{"compound": "W₂Se₃Te", "space_group": "Pmn2₁", "method": "PBE+D3(BJ)", "GH [GPa]": 43.87, "modulus of elasticity (Hill average) [GPa]": 103.8}
{"compound": "ZnCdHg₂S₃Se", "space_group": "Pmm2", "method": "DFT (PBE)", "GH [GPa]": 18.13, "modulus of elasticity (Hill average) [GPa]": 48.78, "highest Gamma-point phonon wavenumber of the calculated cell [1/cm]": 283.5, "Cd₂Hg₂S₃Se–Zn₂Hg₂S₃Se mixing energy (Pmm2 endmembers as reference) [meV per atom]": 3.948, "Poisson's ratio from the Hill-averaged bulk and shear moduli": 0.345, "longitudinal wave velocity of the polycrystalline aggregate [km s⁻¹]": 3.548}
{"compound": "In₃GaP₂As₂", "space_group": "Pm", "method": "DFT (r2SCAN)", "GH [GPa]": 34.42, "modulus of elasticity (Hill average) [GPa]": 87.85, "In₂PAs–Ga₂PAs mixing energy (Pmn21 endmembers as reference) [meV per atom]": 24.93, "Poisson's ratio from the Hill-averaged bulk and shear moduli": 0.276, "empirical Vickers hardness estimate [GPa]": 5.197, "longitudinal wave velocity of the polycrystalline aggregate [km s⁻¹]": 4.682}
{"compound": "Ti3CN2", "space_group": "P-3m1", "method": "GFN1-xTB (tight binding)", "GH [GPa]": 113.8, "modulus of elasticity (Hill average) [GPa]": 295.9, "elastic modulus C11 [GPa]": 403.5, "elastic modulus C12 [GPa]": 169.1, "elastic modulus C13 [GPa]": 166.8, "elastic modulus C33 [GPa]": 403.8}
{"compound": "Mn₃CuAs₂", "space_group": "P4mm", "method": "PET-OMat-S (machine-learned potential)", "GH [GPa]": 26.97, "modulus of elasticity (Hill average) [GPa]": 75.58, "elastic modulus C11 [GPa]": 167.6, "elastic modulus C12 [GPa]": 112.1, "elastic modulus C13 [GPa]": 79.93, "elastic modulus C33 [GPa]": 276.8}
{"compound": "Cd₃HgTeS₃", "space_group": "Cm", "method": "Stillinger-Weber (force field)", "GH [GPa]": 29.96, "modulus of elasticity (Hill average) [GPa]": 76.48, "highest Gamma-point phonon wavenumber of the calculated cell [1/cm]": 361.4, "Cd₃HgTe₄–Cd₃HgS₄ mixing energy (Cm endmembers as reference) [meV per atom]": 34.15, "Poisson's ratio from the Hill-averaged bulk and shear moduli": 0.276, "longitudinal wave velocity of the polycrystalline aggregate [km s⁻¹]": 4.065}
{"compound": "MgZn₅O₆", "space_group": "P3̄m1", "method": "MACE-MPA-0 (machine-learned potential)", "GH [GPa]": 69.29, "modulus of elasticity (Hill average) [GPa]": 183.7, "elastic modulus C11 [GPa]": 285.6, "elastic modulus C12 [GPa]": 127.7, "elastic modulus C13 [GPa]": 113.2, "elastic modulus C33 [GPa]": 299.6}
{"compound": "Hg₂SSe", "space_group": "P3m1", "method": "DFT (PBEsol)", "remark": "doubtful", "GH [GPa]": 14.04, "modulus of elasticity (Hill average) [GPa]": 38.81, "elastic modulus C11 [GPa]": 74.01, "elastic modulus C12 [GPa]": 48.90, "elastic modulus C13 [GPa]": 39.62, "elastic modulus C33 [GPa]": 87.94}
{"compound": "WAlN₂", "space_group": "Cm", "method": "PET-OMat-S (machine-learned potential)", "GH [GPa]": 149.5, "modulus of elasticity (Hill average) [GPa]": 380.9, "highest Gamma-point phonon wavenumber of the calculated cell [1/cm]": 724.4}
{"compound": "Cd₂AsPSe₆", "space_group": "R3", "method": "PET-OMAD-S+D3(BJ) (machine-learned potential)", "GH [GPa]": 19.66, "modulus of elasticity (Hill average) [GPa]": 50.15, "highest Gamma-point phonon wavenumber of the calculated cell [1/cm]": 424.0, "CdPSe₃–CdAsSe₃ mixing energy (R3̄ endmembers as reference) [meV per atom]": 3.860, "Poisson's ratio from the Hill-averaged bulk and shear moduli": 0.275}
{"compound": "CoPtNi", "space_group": "P4/nmm", "method": "SevenNet-0 (machine-learned potential)", "GH [GPa]": 59.00, "modulus of elasticity (Hill average) [GPa]": 164.2, "elastic modulus C11 [GPa]": 347.5, "elastic modulus C12 [GPa]": 190.7, "elastic modulus C13 [GPa]": 234.7, "elastic modulus C33 [GPa]": 264.9}
{"compound": "Ti₂GeO₆", "space_group": "C2", "method": "MACE-MPA-0 (machine-learned potential)", "GH [GPa]": 17.06, "modulus of elasticity (Hill average) [GPa]": 39.61, "highest Gamma-point phonon wavenumber of the calculated cell [1/cm]": 881.8, "Poisson's ratio from the Hill-averaged bulk and shear moduli": 0.161, "longitudinal wave velocity of the polycrystalline aggregate [km s⁻¹]": 3.967, "polycrystalline transverse sound velocity [km s⁻¹]": 2.522}
{"compound": "Mg₂CdCuZn₄O₈", "space_group": "Pm", "method": "SevenNet-0 (machine-learned potential)", "GH [GPa]": 32.19, "modulus of elasticity (Hill average) [GPa]": 88.69, "highest Gamma-point phonon wavenumber of the calculated cell [1/cm]": 533.2, "MgCdZn₂O₄–MgCuZn₂O₄ mixing energy (Pm endmembers as reference) [meV per atom]": -3.660, "Poisson's ratio from the Hill-averaged bulk and shear moduli": 0.378, "longitudinal wave velocity of the polycrystalline aggregate [km s⁻¹]": 5.730}
{"compound": "Sc₃InSi₄O₁₄", "space_group": "C2", "method": "SevenNet-l3i5 (machine-learned potential)", "GH [GPa]": 67.06, "modulus of elasticity (Hill average) [GPa]": 176.0, "highest Gamma-point phonon wavenumber of the calculated cell [1/cm]": 1107, "In₂Si₂O₇–Sc₂Si₂O₇ mixing energy (C2/m endmembers as reference) [meV per atom]": 3.552}
{"compound": "BaTeO4", "space_group": "I41/a", "method": "SevenNet-0 (machine-learned potential)", "GH [GPa]": 19.56, "modulus of elasticity (Hill average) [GPa]": 52.14, "elastic modulus C11 [GPa]": 80.66, "elastic modulus C12 [GPa]": 48.30, "elastic modulus C13 [GPa]": 37.40, "elastic modulus C33 [GPa]": 66.47}
{"compound": "SiGe₃N₄O₂", "space_group": "P1", "method": "MACE-MPA-0 (machine-learned potential)", "GH [GPa]": 61.91, "modulus of elasticity (Hill average) [GPa]": 152.6, "highest Gamma-point phonon wavenumber of the calculated cell [1/cm]": 915.1, "Ge₂N₂O–Si₂N₂O mixing energy (Cmc21 endmembers as reference) [meV per atom]": 0.324}